Computed values

* MgSbTe₂I [C2/m]: HSE06 hybrid DFT ρ_calc 5.259 g/cm3, mean nearest-neighbor separation 2.857 Å, lattice constant a 14.31 Å, b lattice parameter 4.233 Å, c-axis lattice parameter 11.01 Å, cell angle beta (conventional cell) 90.22 degrees
* BiHfCa₂O₆ [C2/m]: r2SCAN meta-GGA ρ_calc 6.771 g/cm3, mean nearest-neighbor separation 2.136 Å, lattice constant a 9.949 Å, b lattice parameter 5.853 Å, c-axis lattice parameter 5.762 Å, cell angle beta (conventional cell) 124.5 degrees
* C10H6In2F4N4 [C2/m]: HSE06+D3 ρ_calc 2.409 g/cm3, mean nearest-neighbor separation 1.355 Å, lattice constant a 10.64 Å, b lattice parameter 9.624 Å, c-axis lattice parameter 6.581 Å, cell angle beta (conventional cell) 93.87 degrees
* YNiSi [I41md]: DFT (PBEsol) ρ_calc 5.523 g/cm3, mean nearest-neighbor separation 2.496 Å, lattice constant a 3.958 Å, c-axis lattice parameter 13.49 Å, average distance from the Y site to its 12 nearest neighbors 3.009 Å
* InTe2 [Pa-3]: rVV10 ρ_calc 5.666 g/cm3, mean nearest-neighbor separation 2.922 Å, lattice constant a 7.570 Å, shortest interatomic distance involving In 3.190 Å
* Pb₃S₂Se [P6₃/mmc]: r2SCAN meta-GGA ρ_calc 6.314 g/cm3, mean nearest-neighbor separation 2.934 Å, lattice constant a 5.084 Å, c-axis lattice parameter 17.97 Å, average distance from the Pb site to its 4 nearest neighbors 2.940 Å
* Al₅Cu₂Co₂Rh [C2/m]: r2SCAN meta-GGA ρ_calc 6.018 g/cm3, mean nearest-neighbor separation 2.433 Å, lattice constant a 11.95 Å, b lattice parameter 3.970 Å, c-axis lattice parameter 6.584 Å, cell angle beta (conventional cell) 121.5 degrees
* Ru₄AgNi₂ [Imm2]: r2SCAN meta-GGA ρ_calc 11.22 g/cm3, mean nearest-neighbor separation 2.563 Å, lattice constant a 2.693 Å, b lattice parameter 3.658 Å, c-axis lattice parameter 18.92 Å, average distance from the Ru site to its 12 nearest neighbors 2.648 Å
* Al₂Au₂SeTe₃ [C2]: r2SCAN meta-GGA ρ_calc 6.608 g/cm3, mean nearest-neighbor separation 2.564 Å, lattice constant a 13.40 Å, b lattice parameter 6.206 Å, c-axis lattice parameter 6.172 Å, cell angle beta (conventional cell) 117.0 degrees
* Al₅Ti₄Cu [P4/mmm]: r2SCAN meta-GGA ρ_calc 4.197 g/cm3, mean nearest-neighbor separation 2.745 Å, lattice constant a 2.831 Å, c-axis lattice parameter 19.25 Å, average distance from the Cu site to its 12 nearest neighbors 2.654 Å
* Ni₆W₂SiGe₃ [I4mm]: r2SCAN meta-GGA ρ_calc 10.84 g/cm3, mean nearest-neighbor separation 2.451 Å, lattice constant a 3.992 Å, c-axis lattice parameter 18.56 Å, average distance from the Ni site to its first coordination shell 2.653 Å
* W6Os7 [R-3m]: DFT (PBEsol) ρ_calc 20.50 g/cm3, mean nearest-neighbor separation 2.569 Å, lattice constant a 5.062 Å, c-axis lattice parameter 26.66 Å, average distance from the Os site to its first coordination shell 2.713 Å
* Au₂AgSb [Pmmm]: DFT (PBEsol) ρ_calc 12.36 g/cm3, mean nearest-neighbor separation 2.725 Å, lattice constant a 3.679 Å, b lattice parameter 4.179 Å, c-axis lattice parameter 5.451 Å, average distance from the Ag site to its 6 nearest neighbors 2.764 Å
* BeMgLi₂N₂ [R3m]: DFT (PBEsol) ρ_calc 2.417 g/cm3, mean nearest-neighbor separation 1.873 Å, lattice constant a 3.308 Å, c-axis lattice parameter 16.36 Å, average distance from the Be site to its 10 nearest neighbors 2.133 Å
* Ga₃Ni₄In [R3̄m]: r2SCAN meta-GGA ρ_calc 9.023 g/cm3, mean nearest-neighbor separation 2.466 Å, lattice constant a 4.114 Å, c-axis lattice parameter 21.05 Å, average distance from the In site to its 14 nearest neighbors 2.791 Å
* IrPO2F6 [Cmmm]: HSE06+D3 ρ_calc 4.525 g/cm3, mean nearest-neighbor separation 1.748 Å, lattice constant a 5.780 Å, b lattice parameter 8.148 Å, c-axis lattice parameter 5.753 Å, average distance from the P site to its 2 nearest neighbors 1.431 Å